We ran DFT (r2SCAN) on SrCoGa5 intermetallic in #123 and found that its average Bader charge of Sr is 1.17 e, its average Bader charge of Co is -0.53 e and its average Bader charge of Ga is -0.13 e.

We ran r²SCAN+rVV10 on C22H18Cl2N2Pd in #2 and found that its average Bader charge of N is -1.27 e, its average Bader charge of H is 0.07 e, its average Bader charge of Pd is 0.73 e, its average Bader charge of C is 0.07 e and its average Bader charge of Cl is -0.57 e.

When H14B12O12 in P21/c is calculated with r²SCAN+rVV10, the average Bader charge of H is 0.65 e, the average Bader charge of B is 0.67 e and the average Bader charge of O is -1.42 e.

We ran DFT (r2SCAN) on the strontium calcium zinc oxide SrCa2ZnO4 in #63 and found that its average Bader charge of Sr is 1.58 e, its average Bader charge of Ca is 1.53 e, its average Bader charge of Zn is 1.15 e and its average Bader charge of O is -1.45 e.

We ran DFT (r2SCAN) on Nb6SnBi intermetallic in #200 and found that its average Bader charge of Nb is 0.32 e, its average Bader charge of Sn is -0.91 e and its average Bader charge of Bi is -1.03 e.

When BaCo2(PO4)2 in #14 is calculated with r²SCAN+U, the average Bader charge of Ba is 1.72 e, the average Bader charge of Co is 1.44 e, the average Bader charge of P is 3.86 e and the average Bader charge of O is -1.54 e.

When BaCdS2 in Pnma is calculated with r²SCAN+rVV10, the average Bader charge of Ba is 1.48 e, the average Bader charge of Cd is 0.90 e and the average Bader charge of S is -1.19 e.

We ran DFT (r2SCAN) on Pd7Au2 intermetallic in #162 and found that its average Bader charge of Pd is 0.03 e and its average Bader charge of Au is -0.10 e.

When C9H16BNS in #9 is calculated with r²SCAN+rVV10, the average Bader charge of C is 0.04 e, the average Bader charge of H is -0.03 e, the average Bader charge of B is 1.91 e, the average Bader charge of N is -1.25 e and the average Bader charge of S is -0.52 e.

We ran DFT (r2SCAN) on BaHf(BO3)2 in R-3c and found that its average Bader charge of Ba is 1.69 e, its average Bader charge of Hf is 2.80 e, its average Bader charge of B is 2.42 e and its average Bader charge of O is -1.55 e.

We ran DFT (r2SCAN) on Au4Ga2Bi3 intermetallic in #12 and found that its average Bader charge of Au is -0.70 e, its average Bader charge of Ga is 0.57 e and its average Bader charge of Bi is 0.56 e.

When VNiIr6 in Fmmm is calculated with DFT (r2SCAN), the average Bader charge of V is 1.35 e, the average Bader charge of Ni is 0.20 e and the average Bader charge of Ir is -0.26 e.

We ran r²SCAN+U on Ba2FeTeO6 in C2/m and found that its average Bader charge of Ba is 1.62 e, its average Bader charge of Fe is 1.46 e, its average Bader charge of Te is 3.37 e and its average Bader charge of O is -1.35 e.

When KAc2Cl7 in R-3m is calculated with r²SCAN+rVV10, the average Bader charge of K is 0.87 e, the average Bader charge of Ac is 2.29 e and the average Bader charge of Cl is -0.78 e.

When the bismuth tin oxide Bi12SnO20 in #197 is calculated with DFT (r2SCAN), the average Bader charge of Bi is 1.89 e, the average Bader charge of Sn is 2.33 e and the average Bader charge of O is -1.25 e.

When NiPt6Cu2 intermetallic in #69 is calculated with DFT (r2SCAN), the average Bader charge of Ni is 0.51 e, the average Bader charge of Pt is -0.22 e and the average Bader charge of Cu is 0.42 e.

When GdLuCu2O2S2 in #99 is calculated with DFT (r2SCAN), the average Bader charge of Gd is 2.06 e, the average Bader charge of Lu is 2.15 e, the average Bader charge of Cu is 0.42 e, the average Bader charge of O is -1.37 e and the average Bader charge of S is -1.16 e.

When the thallium fluoride Tl2F5 in #15 is calculated with DFT (r2SCAN), the average Bader charge of Tl is 1.73 e and the average Bader charge of F is -0.69 e.

We ran DFT (r2SCAN) on the scandium palladium antimonide ScPd8Sb2 in #71 and found that its average Bader charge of Sc is 1.67 e, its average Bader charge of Pd is -0.36 e and its average Bader charge of Sb is 0.59 e.

When the strontium zinc aluminum germanide SrZn2AlGe in #107 is calculated with DFT (r2SCAN), the average Bader charge of Sr is 1.35 e, the average Bader charge of Zn is -0.39 e, the average Bader charge of Al is 0.75 e and the average Bader charge of Ge is -1.33 e.

We ran r²SCAN+rVV10 on the potassium yttrium magnesium selenide KYMgSe3 in #63 and found that its average Bader charge of K is 0.83 e, its average Bader charge of Y is 1.97 e, its average Bader charge of Mg is 1.63 e and its average Bader charge of Se is -1.48 e.

When the bismuth iridium bromide BiIrBr6 in #5 is calculated with r²SCAN+rVV10, the average Bader charge of Bi is 1.50 e, the average Bader charge of Ir is 0.69 e and the average Bader charge of Br is -0.37 e.

When Sr6AuAs2N in #14 is calculated with r²SCAN+rVV10, the average Bader charge of Sr is 1.32 e, the average Bader charge of Au is -1.78 e, the average Bader charge of As is -2.06 e and the average Bader charge of N is -2.04 e.

We ran DFT (r2SCAN) on La2O2(SO4) in C2/c and found that its average Bader charge of La is 2.20 e, its average Bader charge of S is 4.08 e and its average Bader charge of O is -1.41 e.